Computed values

Within r²SCAN+rVV10//rev-vdW-DF2, the formation of solid rhodium from Rh(CH2CHCH2)3(g) and 9 HCOOH(g) with release of 18 CO(g) and 33/2 H2(g) (remark: this method missed its lab check, putting depositions too far uphill) is found to have an electronic reaction energy of 23.50 eV, a reaction free energy with each gas at 1 bar (200 °C) of 3.35 eV, a reaction free energy with each gas at 1 bar (300 °C) of 0.01 eV and a reaction free energy with each gas at 1 bar (400 °C) of -3.35 eV.
the reaction MoHCp(CO)3(g) + 10/3 O3(g) → Mo(s) + 5 CO2(g) + 3 CO(g) + 3 H2(g) was studied in optB88-vdW//rev-vdW-DF2 (remark: this method missed its lab check, putting depositions too far uphill), where its electronic reaction energy equals -22.20 eV, its reaction free energy with each gas at 1 bar (200 °C) equals -26.82 eV, its reaction free energy with each gas at 1 bar (300 °C) equals -27.69 eV and its reaction free energy with each gas at 1 bar (400 °C) equals -28.56 eV.
the reaction Ir(acac)3(g) + 57/4 O2(g) → Ir(s) + 9 CO2(g) + 6 CO(g) + 21/2 H2O(g) (acac: acetylacetonate) was studied in RPBE//rev-vdW-DF2 (remark: this method missed its lab check, putting depositions too far uphill), where its electronic reaction energy equals -53.02 eV, its reaction free energy with each gas at 1 bar (200 °C) equals -60.58 eV, its reaction free energy with each gas at 1 bar (300 °C) equals -62.09 eV and its reaction free energy with each gas at 1 bar (400 °C) equals -63.61 eV.
the reaction Ru(Me-amd)2(CO)2(g) + 5 CH3CH(CH3)OH(g) → Ru(s) + 5 CH3C(CH3)O(g) + 2 CH2CO(g) + 2 N2(g) + 6 CH4(g) (Me-amd: N,N'-dimethylacetamidinate) was studied in rev-vdW-DF2 (remark: this method missed its lab check, putting depositions too far uphill), where its electronic reaction energy equals 1.62 eV, its reaction free energy with each gas at 1 bar (200 °C) equals -5.92 eV, its reaction free energy with each gas at 1 bar (300 °C) equals -7.27 eV and its reaction free energy with each gas at 1 bar (400 °C) equals -8.62 eV.